HISS predicts that SnVAsO6 (P312) (remark: not the ground state) has a largest spin moment on one atom of 1.635 μB.